DFT results

polar orthorhombic (Pca21) Hf0.5Zr0.5O2 with Ce on 6.25% of the cation sites, clamped to the polar phase's (111) plane at -2% biaxial strain, in its own lowest orientation, one quasi-random Hf15Zr15Ce2O64 cell
functional: r2SCAN
remark: not checked against measurements
energy relative to the polar Pca21 film: -0.3 meV per formula unit